{"formula": "HgIrCl6 (mercury iridium chloride)", "sg": "C2, #5", "case": "nanosheet, 1L", "xc": "r2SCAN+D3(BJ)", "magnetic moment per atom [μB per atom]": 0.1}
{"formula": "NbW2Mo4", "sg": "Fmmm", "case": "(110) surface, 6.4 Å film", "xc": "r²SCAN", "WF [eV]": 4.1}
{"formula": "In3Ga3Al2As8 (indium gallium aluminum arsenide)", "sg": "Cm, #8", "case": "substitutional Er impurity at the Al site (site 1 of 2), 1/6 substitution", "xc": "SevenNet-0 (machine-learned potential)", "energy of substitution [eV]": -0.8}
{"formula": "hexagonal zirconium monoxide", "case": "substitutional La impurity at the Zr site (6-fold site), 1/18 substitution", "xc": "LDA", "average DOS within approximately ±0.4 eV of the Fermi level [states/eV per atom]": 0.131}
{"formula": "TiVO4", "sg": "I41md", "xc": "PBEsol", "V/N [Å^3/atom]": 10}
{"formula": "intermetallic Sr2Pt2In(100) slab", "sg": "C2/c, #15", "case": "t_film = 5.0 Å", "xc": "r2SCAN+D3(BJ)-ATM", "remark": "doubtful: it includes the strain energy of another functional's geometry", "surface energy σ [J m⁻²]": 0.9}
{"formula": "BaLaCuO4 (barium lanthanum copper oxide)", "sg": "Fmm2, #42", "xc": "vdW-DF-C09", "computed VBM–CBM gap [eV]": 0.0}
{"formula": "intermetallic Sr5Mg", "sg": "P-62m, #189", "xc": "r²SCAN", "average DOS within approximately ±0.2 eV of the Fermi level [states/eV per atom]": 0.989}
{"formula": "intermetallic Co3Cu", "sg": "R-3m, #166", "xc": "HISS", "average DOS within approximately ±0.2 eV of the Fermi level [states/eV per atom]": 0.270, "spin polarisation of the electronic states near the Fermi level [%]": -30.10, "largest atomic spin magnetic moment [μ_B]": 2.072}
{"formula": "YMnNiGe2 (yttrium manganese nickel germanide)", "sg": "I-4m2, #119", "case": "(100) face, t_film = 8.0 Å", "xc": "HSE06", "computed VBM–CBM gap [eV]": 0.0}
{"formula": "In6N2PAs3", "sg": "P1", "case": "neutral P-on-N antisite (site 2 of 2), 24-atom cell", "xc": "r²SCAN", "computed HOMO-LUMO gap [eV]": 0.000}
{"formula": "ErIr2Si2 (erbium iridium silicide)", "sg": "I4/mmm, #139", "xc": "PBEsol", "magnetic moment per atom [μB per atom]": 0.5}